Calculated properties

| Compound | Symmetry | Case | Functional | Remark | Result |
|---|---|---|---|---|---|
| TiN(001)/a-HfO2/TiN(001) stack with 5.2 extra O atoms per nm² | - | Ti atom (bonded to 5 N at 1.99 to 2.25 Å and 1 O at 2.06 Å; bonded to the added N; in the electrode's outer plane) at interstitial N (1.2 Å outside the electrode's outer plane) in a stack | LAK ΔSCF on r2SCAN geometries | atoms' shifts narrowly missed their lab check; one small model of the interface; the stack has a lower, rebuilt form; includes a wider rearrangement of the stack | EB(Ti 2p3/2) relative to EF, calibrated to one measured peak 455.66 eV; ΔEB(Ti 2p) relative to the electrode-interior average without the defect 0.73 eV |
| MgO | Fm-3m | Au on Mg's site, in its lowest form at each charge | r2SCAN meta-GGA | the spin is unsure; the supercell may bias an open shell's anisotropy; not checked against measurements | isotropic elastic dipole in charge state +1 with the Fermi level at the VBM (positive for lattice expansion) 8.4 eV |
| gas-phase dissociation nPr → C2H5 + CH2 | - | parent molecule: propyl radical | B2GP-PLYP-D3(BJ)//ωB97X-D3(BJ) | not checked against measurements | bond strength (BDE, 0 K) 4.12 eV |
| Cl-covered Ge(111) | - | reaction H2(g) + Cl* → H* + HCl(g) (exchange with a surface group; the two bonds swap partners) at a surface Ge atom, 1.25 nm² cell | RPBE//r2SCAN+rVV10 | not checked against measurements | activation energy with respect to the adsorbed reactant 2.17 eV; transition-state energy relative to the separated reactants 2.18 eV; reverse activation energy from the adsorbed products 1.89 eV |